Computed values

When orthorhombic AlAuTe2 (space group Pna2_1) (temperature: 300) is calculated with Boltzmann equation in r²SCAN, the r2SCAN BTE mode-averaged phonon linewidth normalized by frequency at 300 K is 21.40 %.
When orthorhombic CaK2Si4 (space group Pmmn) (temperature: 300) is calculated with Boltzmann equation in r²SCAN, the r2SCAN BTE mode-averaged phonon linewidth normalized by frequency at 300 K is 14.72 %.
We ran Boltzmann equation in r²SCAN on tetragonal TlGaTe2 (thallium gallium telluride) (space group I4/mcm) (temperature: 300) and found that its r2SCAN BTE mode-averaged phonon linewidth normalized by frequency at 300 K is 18.22 %.
We ran Boltzmann equation in r²SCAN+rVV10 on hexagonal CInTe (space group P-6m2) (temperature: 300) and found that its r2SCAN BTE mode-averaged phonon linewidth normalized by frequency at 300 K is 1.00 % and its off-diagonal share of the lattice thermal conductivity at 300 K from r2SCAN Boltzmann transport is 1.00 %.
When hexagonal GaN3Ra3 (space group P6_3/m) (temperature: 300) is calculated with Boltzmann equation in r²SCAN, the r2SCAN BTE mode-averaged phonon linewidth normalized by frequency at 300 K is 3.06 % and the off-diagonal share of the lattice thermal conductivity at 300 K from r2SCAN Boltzmann transport is 7.04 %.
When ZnGa4ON4 (space group Cmc21) (temperature: 300) is calculated with Boltzmann equation in r²SCAN, the r2SCAN BTE mode-averaged phonon linewidth normalized by frequency at 300 K is 0.44 % and the off-diagonal share of the lattice thermal conductivity at 300 K from r2SCAN Boltzmann transport is 0.56 %.